Simulation summary

| Formula | System | Theory | Remark | ICOHP(Cl-Cu), mean for added Cl bonded to 2 Cu [eV] | Average Cl–Cu ICOBI of added Cl atoms coordinated to 2 Cu |
|---|---|---|---|---|---|
| copper (110) surface, bare before adsorption, with 2.8 × 10¹⁴ Cl atoms/cm² adsorbed | 0.72 nm² cell | r²SCAN+rVV10 | from a provisional projection | -1.86 | 0.25 |